First-principles data

| Crystal | Symmetry | System | Functional | G_layer/G_total (ballistic, layer 6 from the top, Al) [%] | G_layer/G_total (ballistic, layer 7 from the top, Cu) [%] | G_layer/G_total (ballistic, layer 8 from the top, Al) [%] | G_layer/G_total (ballistic, layer 9 from the top, Al) [%] | G_layer/G_total (ballistic, layer 10 from the top, Al) [%] | G_layer/G_total (ballistic, layer 11 from the top, Cu) [%] |
|---|---|---|---|---|---|---|---|---|---|
| copper dialuminide | I4/mcm | suspended (110)-oriented film, 3.11 nm in thickness,, [001] transport at 300 K, 29-atomic-layer slab with two Al-terminated surfaces, each cleaved 1.35 Å above the underlying Al layer, top side carrying an ordered F adlayer of 4.9 × 10¹⁴ atoms/cm², from projections onto atom-centered spheres | DFT (r2SCAN) | 1.4 | 7.4 | 1.5 | 3.2 | 1.5 | 8.0 |